Calculated properties

transition-state theory on optB88-vdW//r2SCAN+rVV10 (no better than guessing on published processes) gives the initial uptake of tetrakis(dimethylamido)titanium after the inhibitor acetic acid (100 Pa; a full layer wherever it stays) on clean Ru(0001) vs. a-Si₃N₄ bearing 4.3 NH₂/nm² and 4.3 NH/nm² (p_precursor = 10 Pa) (remark: r2SCAN+rVV10 missed its lab check on sticking probabilities; first steps on ideal surfaces, not a film's selectivity; one patch of a glass that a learned potential made; the slab has a lower form; this approach missed its lab check on selectivity; uptake on Ru(0001) is rough) a log10 of the uptake rate on Ru(0001) over that on Si3N4 (150 °C) of -38.2, a log10 of the uptake rate on Ru(0001) over that on Si3N4 (250 °C) of -31.3 and a log10 of the uptake rate on Ru(0001) over that on Si3N4 (350 °C) of -26.6.